First-principles data

According to rev-vdW-DF2, the band of the Si-O stretch of OH bonded to Si (mixed with the motion of the slab's own bonds; 4 modes per cell) at the reacting site after the step O-HfCl3* + glycol → O-HfCl2(OCH2CH2OH)* + HCl (earlier: HfCl4 binds at O-H and loses Cl as HCl) on hydroxylated α-cristobalite SiO2(101) (single silanols, 4.9 OH/nm²) (simulation cell of 1.6 nm²) (remark: the product may have lower forms) has a mean length of the stretching bonds of 1.633 Å.